First-principles data

bare Ru(0001), C atom (in CO; bonded to O, and to Ru of the surface; one of 2 alike) of the adsorbed product of the step W(CO)5* → W(CO)4* + CO* (earlier: W(CO)6 dissociates at its bond to CO), coverage 0.99 per nm² by PBEsol ΔSCF on r²SCAN+rVV10 geometries (remark: its lab check passed, but had no case like this; the product may have lower forms) => BE(C 1s) relative to the Fermi edge with single-line experimental calibration 285.62 eV
pristine iridium (111) substrate, C atom (in CH3Ga; bonded to 3 H and Ga) of reacted GaMe3 (split into CH3Ga (on Ir) and 2 × CH3 (on Ir)), adsorbate coverage of 0.98 per nm² by RPBE ΔSCF on r²SCAN+rVV10 geometries (remark: its lab check passed, but had no case like this; other products may be lower) => BE(C 1s) relative to the Fermi edge with single-line experimental calibration 283.64 eV
α-cristobalite SiO2(101) with 4.9 single silanols per nm², C atom (in C3H8Si; bonded to 2 H and Si) of the adsorbed product of the step O-SiMe3* + H → O-SiMe2(CH2)* + H2 (earlier: SiMe3(NMe2) binds at O-H and loses NMe2 as HNMe2), coverage 0.61 per nm² by r²SCAN ΔSCF on r²SCAN+rVV10 geometries (remark: its lab check passed, but had no case like this; the product may have lower forms; less sure, as electrons probably drifted into a level that the hole pulls down; about the mean of a spin-split line) => C 1s BE (vs. E_vac of the adsorbate-free surface, one-point calibration to experiment) 290.27 eV
pristine tungsten (110) substrate, C atom (in C6H18HfN3; bonded to 3 H and N; one of 6 alike) of the adsorbed product of the step Hf(NMe2)4 → Hf(NMe2)3* + NMe2*, adsorbate coverage of 0.88 per nm² by PBEsol ΔSCF on r²SCAN+rVV10 geometries (remark: its lab check passed, but had no case like this; the product may have lower forms) => BE(C 1s) relative to the Fermi edge with single-line experimental calibration 285.42 eV
pristine copper (111) substrate, C atom (bonded to 2 H, C and S) of intact adsorbed EtSH, adsorbate coverage of 1.14 per nm² by PBEsol ΔSCF on r²SCAN+rVV10 geometries (remark: its lab check passed, but had no case like this) => BE(C 1s) relative to the Fermi edge with single-line experimental calibration 285.37 eV
Mo(110), with half a layer of O in threefold hollows (2×1), C atom (bonded to 2 H, C and Al; C-C 1.53 Å, C-Al 1.97 Å) of intact adsorbed AlEt3, coverage 0.89 per nm² by RPBE ΔSCF on r²SCAN+rVV10 geometries (remark: its lab check passed, but had no case like this; at best metastable, as a reacted form is lower) => BE(C 1s) relative to the Fermi edge with single-line experimental calibration 283.28 eV
clean amorphous InGaZnO4, C atom (bonded to 3 H and Pt; one of 3 alike) of intact adsorbed Pt(MeCp)Me3, adsorbate coverage of 0.86 per nm² by r²SCAN ΔSCF on r²SCAN+rVV10 geometries (remark: its lab check passed, but had no case like this; one small patch, and a learned potential made the glass) => C 1s BE (vs. E_vac of the adsorbate-free surface, one-point calibration to experiment) 290.00 eV
gaseous tetramethyltin (SnMe4), C atom (bonded to 3 H and Sn; one of 4 alike), isolated molecular species by r²SCAN ΔSCF on r²SCAN+rVV10 geometries => binding energy Eb of the carbon 1s level with respect to the vacuum level on a scale anchored to one measured peak 289.58 eV, ΔEB(C 1s) relative to C bound to 4 H in CH4(g) -1.26 eV, initial-state part of BE(C 1s) − BE(1s of C bonded to 4 H in CH4 gas) 0.04 eV, C 1s final-state shift (screening part only) vs. C bonded to 4 H in CH4(g) -1.30 eV
clean (0001) surface of hexagonal La2O3, C atom (in C2H6N; bonded to 3 H and N, and to La of the surface; C-N 1.47 Å, C-surface La 3.06 Å) of the adsorbed product of the step Hf(NMe2)4 → Hf(NMe2)3* + NMe2*, adsorbate coverage of 0.83 per nm² by r²SCAN ΔSCF on r²SCAN+rVV10 geometries (remark: its lab check passed, but had no case like this; the product may have lower forms; a little less sure, as it converged slowly) => C 1s BE (vs. E_vac of the adsorbate-free surface, one-point calibration to experiment) 289.83 eV
bare RuAl(110), C atom (bonded to 2 H, C and Al, and to Ru of the surface; C-C 1.53 Å, C-Al 2.20 Å, C-surface Ru 2.32 Å) of intact adsorbed AlEt3, coverage 1.00 per nm² by r²SCAN ΔSCF on r²SCAN+rVV10 geometries (remark: its lab check passed, but had no case like this) => BE(C 1s) relative to the Fermi edge with single-line experimental calibration 284.06 eV
gaseous (3-dimethylaminopropyl)dimethylindium (InMe2(dmp)), C atom (bonded to 2 H, C and In), isolated molecular species by RPBE ΔSCF on r²SCAN+rVV10 geometries (remark: its lab check passed, but lacked some of these elements) => binding energy Eb of the carbon 1s level with respect to the vacuum level on a scale anchored to one measured peak 288.77 eV, ΔEB(C 1s) relative to C bound to 4 H in CH4(g) -2.07 eV
hydrogen-passivated Si0.5Ge0.5(100)-2×1 surface (one H on each dimer atom), C atom (in C5H11O2; bonded to 4 C) of reacted tBuCOOH (turned into C5H11O2 (with H from the slab, on Si)), adsorbate coverage of 0.82 per nm² by r²SCAN ΔSCF on r²SCAN+rVV10 geometries (remark: one random arrangement of the alloy; other products may be lower) => C 1s BE (vs. E_vac of the adsorbate-free surface, one-point calibration to experiment) 289.92 eV
amorphous Si3N4 with 4.3 NH2 and 4.3 NH per nm², C atom (in C6O6W; bonded to O and W; 4.3 Å above the adsorbate-free surface's top heavy atom) of reacted W(CO)6 (inserted into a surface Si-N bond), coverage 0.86 per nm² by HSE06 ΔSCF on r²SCAN+rVV10 geometries (remark: its lab check passed, but had no case like this; one small patch, and a learned potential made the glass; the surface is metastable, as it has a lower form; other products may be lower) => C 1s BE (vs. E_vac of the adsorbate-free surface, one-point calibration to experiment) 290.36 eV
clean (-111) face of ZrO2 in the monoclinic phase, C atom (bonded to O and 2 C) of intact adsorbed acetylacetone (enol), adsorbate coverage of 0.75 per nm² by r²SCAN ΔSCF on r²SCAN+rVV10 geometries (remark: its lab check passed, but had no case like this; at best metastable, as a reacted form is lower) => C 1s BE (vs. E_vac of the adsorbate-free surface, one-point calibration to experiment) 291.10 eV
bare Pnma-NiSi(010) (shortest cell edge along b), C atom (bonded to 3 H and C; one of 2 alike) of intact adsorbed acetylacetone (enol), adsorbate coverage of 0.89 per nm² by PBEsol ΔSCF on r²SCAN+rVV10 geometries (remark: its lab check passed, but had no case like this; the thin slab distorts; the surface is metastable, as it has a lower form) => BE(C 1s) relative to the Fermi edge with single-line experimental calibration 285.09 eV
hydroxylated α-Al2O3(0001), with 15.3 bridging OH per nm², C atom (in a molecule with no bond to the surface; bonded to H and 2 C) of intact adsorbed acetylacetone (enol), coverage 0.73 per nm² by HSE06 ΔSCF on r²SCAN+rVV10 geometries => C 1s BE (vs. E_vac of the adsorbate-free surface, one-point calibration to experiment) 289.38 eV
clean (-111) face of HfO2 in the monoclinic phase, C atom (bonded to O and 2 C) of intact adsorbed acetylacetone (enol), adsorbate coverage of 0.76 per nm² by r²SCAN ΔSCF on r²SCAN+rVV10 geometries (remark: its lab check passed, but had no case like this; at best metastable, as a reacted form is lower) => C 1s BE (vs. E_vac of the adsorbate-free surface, one-point calibration to experiment) 291.84 eV
gaseous bis(diethylamino)silane (SiH2(NEt2)2), C atom (bonded to 2 H, N and C; one of 4 alike), isolated molecular species by PBEsol ΔSCF on r²SCAN+rVV10 geometries => binding energy Eb of the carbon 1s level with respect to the vacuum level on a scale anchored to one measured peak 291.16 eV, ΔEB(C 1s) relative to C bound to 4 H in CH4(g) 0.32 eV
pristine rhodium (111) substrate, C atom (bonded to 3 H and N; one of 3 alike) of intact adsorbed NMe3, adsorbate coverage of 1.01 per nm² by RPBE ΔSCF on r²SCAN+rVV10 geometries (remark: its lab check passed, but had no case like this) => BE(C 1s) relative to the Fermi edge with single-line experimental calibration 285.46 eV
(0001)-oriented wurtzite-phase ZnO, surface-hydroxylated to 5.6 bridging OH groups/nm², C atom (in C2H6In; bonded to 3 H and In; one of 2 alike) of reacted InMe3 (split into C2H6In (on O) and CH3 (on Zn)), adsorbate coverage of 0.92 per nm² by PBEsol ΔSCF on r²SCAN+rVV10 geometries (remark: its lab check passed, but had no case like this; the slab has an unscreened polarization field; the slab's own field lowers the top's lines by roughly 0.2 eV against the substrate's; other products may be lower) => C 1s BE (vs. E_vac of the adsorbate-free surface, one-point calibration to experiment) 287.04 eV
Si(100)-p(2×2) (clean, buckled dimers), C atom (in CH3; bonded to 3 H, and to Si of the surface; one of 2 alike) of reacted InMe3 (split into CH3In (on Si) and 2 × CH3 (on Si)), adsorbate coverage of 0.85 per nm² by r²SCAN ΔSCF on r²SCAN+rVV10 geometries (remark: its lab check passed, but had no case like this; other products may be lower) => C 1s BE (vs. E_vac of the adsorbate-free surface, one-point calibration to experiment) 289.00 eV
pristine cobalt (0001) substrate, C atom (bonded to H and 2 O) of intact adsorbed HCOOH, adsorbate coverage of 1.19 per nm² by r²SCAN ΔSCF on r²SCAN+rVV10 geometries => BE(C 1s) relative to the Fermi edge with single-line experimental calibration 287.28 eV